First-principles data

compound	method	remark	result
TlBiTe2(0001)/BeO(10-10) interface, fit 2	r2SCAN+rVV10	-	interface separation energy 0.257 J/m2; shortest nearest-neighbor distance across the interface 3.21 Å; interface dipole -0.0511 eV
MgPSe3(0001)/MnO2(110) interface	r2SCAN+rVV10	-	interface separation energy 0.336 J/m2; shortest nearest-neighbor distance across the interface 3.09 Å; interface dipole -1.06 eV
Ta(110)/Er(10-11) interface	r2SCAN+rVV10	-	interface separation energy 3.13 J/m2; shortest nearest-neighbor distance across the interface 3.00 Å; contact potential across the interface 1.65 eV
HoMg(100)/ScSe(100) interface	r2SCAN+rVV10	-	interface separation energy 1.86 J/m2; shortest nearest-neighbor distance across the interface 2.76 Å; contact potential across the interface -0.00703 eV
Ti3AlN(110)/RbYS2(10-14) interface	r2SCAN+rVV10	this method failed a lab check: work of separation	interface separation energy 1.82 J/m2
Ca4As2O(001)/Ca2AsI(10-14) interface	r2SCAN+rVV10	-	interface separation energy 1.13 J/m2; shortest nearest-neighbor distance across the interface 2.82 Å; interface dipole -0.512 eV
TiH2(112)/ZrIr3(110) interface	r2SCAN+rVV10	-	interface separation energy 3.93 J/m2; shortest nearest-neighbor distance across the interface 1.69 Å; contact potential across the interface -1.46 eV
LaRh2(111)/InSe(0001) (P-6m2) interface	r2SCAN+rVV10	this method failed a lab check: work of separation	interface separation energy 1.30 J/m2
Al(100)/HfSiO4(110) interface	r2SCAN+rVV10	this method failed a lab check: work of separation	interface separation energy 0.841 J/m2
MnIr(112)/MgAu(110) interface	r2SCAN+rVV10	-	interface separation energy 2.93 J/m2; shortest nearest-neighbor distance across the interface 2.66 Å; contact potential across the interface 0.137 eV
Fm-3m NaBr(100) on Fd-3m Si(100), fit 3	r2SCAN+rVV10	-	interface separation energy 0.347 J/m2; shortest nearest-neighbor distance across the interface 2.56 Å; interface dipole -1.00 eV
BaCu2O2(100)/BiNbO4(010) interface	r2SCAN+rVV10	-	interface separation energy 0.949 J/m2; shortest nearest-neighbor distance across the interface 1.83 Å; interface dipole -0.179 eV
Nb(100)/cubic GeTe(100) interface	r2SCAN+rVV10	this method failed a lab check: work of separation	interface separation energy 3.44 J/m2
Ag3AsS4(010)/CaF2(111) interface	r2SCAN+rVV10	-	interface separation energy 0.338 J/m2; shortest nearest-neighbor distance across the interface 2.64 Å; interface dipole 0.517 eV
trigonal Si3N4(10-10)/rhombohedral BaTiO3(11-20) interface	r2SCAN+rVV10	-	interface separation energy 2.77 J/m2; shortest nearest-neighbor distance across the interface 1.68 Å; interface dipole 3.52 eV
Bi2GeTe4(0001)/As2Te3(001) interface	r2SCAN+rVV10	-	interface separation energy 0.302 J/m2; shortest nearest-neighbor distance across the interface 3.33 Å; interface dipole -0.0517 eV
SnSe(010) (Cmcm)/Na2Te(110) interface, fit 3	r2SCAN+rVV10	-	interface separation energy 0.353 J/m2; shortest nearest-neighbor distance across the interface 3.16 Å; interface dipole 0.413 eV
MgTe2(100)/KHgF3(100) interface	r2SCAN+rVV10	-	interface separation energy 1.86 J/m2; shortest nearest-neighbor distance across the interface 1.84 Å; interface dipole 0.960 eV
CsAgO(110)/SrWO4(001) interface	r2SCAN+rVV10	-	interface separation energy 0.421 J/m2; shortest nearest-neighbor distance across the interface 2.60 Å; interface dipole -1.87 eV
PdAs2(100)/PtGeSe(010) interface	r2SCAN+rVV10	this method failed a lab check: work of separation	interface separation energy 1.97 J/m2
R-3m CuAlO2(01-12) on P63mc InN(11-20)	r2SCAN+rVV10	-	interface separation energy 1.31 J/m2; shortest nearest-neighbor distance across the interface 2.01 Å; interface dipole 0.00398 eV
Au(110)/BaSiF6(11-20) interface	r2SCAN+rVV10	this method failed a lab check: work of separation	interface separation energy 0.377 J/m2
Al(110)/Y2SiO5(10-1) interface	r2SCAN+rVV10	this method failed a lab check: work of separation	interface separation energy 0.860 J/m2
fcc Co(100)/Ba2MgWO6(100) interface	r2SCAN+rVV10	this method failed a lab check: work of separation	interface separation energy 1.89 J/m2